Calculated properties

When the reaction Ge-Ge + CH3OH → Ge-OCH3 + H-Ge of one molecule with one Ge-Ge bond in amorphous GeSe (at one 2.52 Å bond picked for a low transition state and for a low product, with the attacked Ge bonded to 3 Se and 1 Ge, and the leaving Ge to 2 Se and 2 Ge at angles of 96°, 102° and 140° to the bond) is calculated with r2SCAN+rVV10 (remark: a learned potential made the glass; other bonds change too; a higher saddle may lie on the way), the ΔE_ZPE at the TS (vs. free gas + empty glass) is -0.10 eV. When an O atom (bonded to 3 In and 1 Ga; 3.96 Å from the defect) at an O vacancy holding one H (charge +1; as H on metal; the missing O was bonded to 1 In, 1 Ga and 1 Zn; nearest metals Ga at 1.7 Å, In at 2.0 Å, Zn at 3.2 Å, Ga at 3.2 Å and In at 3.7 Å) in amorphous In-Ga-Zn oxide (In:Ga:Zn = 3:2:1) is calculated with r2SCAN (remark: such values missed their lab check; a learned potential made the glass; includes a lasting rearrangement of the glass), the electric quadrupole coupling constant C_Q of the O-17 nucleus is 2.14 MHz and the EFG asymmetry parameter η is 0.50. We ran BEEF-vdW on rev-vdW-DF2 geometries on an ordered monolayer of the carboxylic acid C12H22O2 (R-COOH → RCOO* + ½ H2, R = undec-10-enyl) on bare (111)-oriented platinum surface (5 molecules/nm², 1 per cell) (remark: not checked against measurements) and found that its reaction energy per molecule relative to the uncoated surface and gas-phase molecules (negative = favorable) is -0.52 eV and its bare-surface work function Φ_0 is 5.92 eV. When gaseous Nb(NH2)Cl4 is calculated with ωB97X-D3(BJ), the permanent electric dipole moment (μ) is 2.42 D. We ran r2SCAN on V_C at the C core of the basal-plane 90° Shockley partial in SiC (silicon carbide) (P63mc) (4H polytype, Burgers vector 1/3⟨1-100⟩, line along ⟨11-20⟩, glide plane (0001), core structure: glide set, with the single-period reconstruction, one defect per 12.3 Å of line) (remark: this method missed its lab check in Si; may include the metastable core's own relaxation) and found that its defect–dislocation binding energy at E_F = E_V + 0.51 eV, positive for attraction is 2.64 eV and its defect–dislocation binding energy at E_F = E_V + 2.07 eV, positive for attraction is 4.29 eV. We ran PBEsol on HSE06 geometries on the V_B-Be_B complex in h-boron nitride (P63/mmc) (at the measured lattice, charge -1, spin 1/2, about C1 symmetry, nucleus: N with 1 B at 1.44 Å, 1 N at 1.59 Å and 1 Be at 1.75 Å, 2.66 Å from the atom with the most spin) and found that its ¹⁴N Fermi contact hyperfine constant is 16.8 MHz, its dipolar hyperfine coupling T of ¹⁴N (A∥ = A_iso + 2T) is 3.10 MHz, its e²Qq/h (¹⁴N) is 6.49 MHz and its Voronoi spin population of the atom is 0.059 electrons. We ran RPBE//rev-vdW-DF2 on the reaction MoH2Cp2* + O* → MoH2(Cp)* + cyclo[CH(O)CHCHCHCH]* on Mo(110) precovered with 11.4 O per nm² (1.75 nm² cell) (remark: an adsorbate's ring lies on the surface, and has nearly left its metal; the layer rearranges into a lower form than its reference; the layer has a lower arrangement that the search missed; the barrier may be far too high, as the path may not begin at the reactant's lowest pose; the barrier may be too low, as DFT didn't follow the whole path; DFT didn't follow the whole path) and found that its activation barrier with respect to the separately adsorbed reactants is 1.82 eV. When Re on Ga's site in CuAu-I ordered InGaAs2 (P-4m2) (net spin 1 μB at charge +1 and 0 μB at charge 0) is calculated with r2SCAN + one-dimensional multiphonon theory with HSE06 coupling (remark: one charge would lose its carrier to a band; other routes probably dominate; such values missed their lab check badly, and real capture can be far faster), the direct multiphonon-emission cross section for conduction-band electron capture at 300 K, q = +1 is 2.9e-21 cm² and the σ_p (direct multiphonon, 300 K, q = 0) is 2.4e-20 cm². When Ir(MeCp)(cod) adsorbed on Ir(211) precovered with 7.7 CO per nm² (1.82 nm² cell, cod: 1,5-cyclooctadiene) is calculated with r2SCAN+rVV10//rev-vdW-DF2 (remark: the same calculation in rev-vdW-DF2 missed its lab check on clean surfaces; an adsorbate's ring lies on the surface, and has nearly left its metal; it binds differently on the clean surface), the change in adsorption energy relative to the clean surface (positive = weaker binding) is 3.22 eV. When the V_Al-N_i complex in AuAl (P21/m) (vacancy on the 2e Al site whose nearest neighbor is Au at 2.59 Å, in a hole beside the vacant site, cell with β = 92°) is calculated with RPBE + defect scattering theory (remark: not checked against measurements; only metastable, as the same atoms are lower as a pair), the isotropic average of the dilute-limit defect resistivity per at.% is 32.5 μΩ cm per at.%. We ran r2SCAN on a Zn atom (bonded to 4 O; 3.66 Å from the defect) at an O vacancy holding one H (charge +1; as H on metal; the missing O was bonded to 1 Ga and 3 Zn; nearest metals Zn at 1.9 Å, Ga at 2.0 Å, Zn at 2.0 Å, Zn at 2.4 Å and Zn at 3.1 Å) in amorphous Ga-Zn oxide (Ga:Zn = 1:5) (remark: such values missed their lab check; a learned potential made the glass) and found that its C_Q (e²qQ/h) of ⁶⁷Zn is 24.0 MHz and its EFG asymmetry parameter η is 0.33. We ran LC-ωPBE-D3(BJ)/SMD//B3LYP-D4 on the oxidation of the Al–P bond in the AlP cluster model AlCl2(H2O)-PH2 by H2O2 in aqueous solution (3 additional explicit water molecules, 1 M etchant, stepwise oxidation) (remark: this method missed its lab check; includes the metal's uptake of water; the metal may hold too few waters) and found that its ΔG(separated reactants → Int3, 25 °C) with the bond unbroken and a new metal-bound group other than H₂O is -54.6 kJ/mol, its Gibbs energy of the fourth transition state relative to the separated reactants (P-O forms, Al-P breaks, O-O breaks and 2 H transfers, 25 °C) is 43.4 kJ/mol and its G_rel of the product complex (25 °C, reference: infinitely separated reactants) is -443.6 kJ/mol.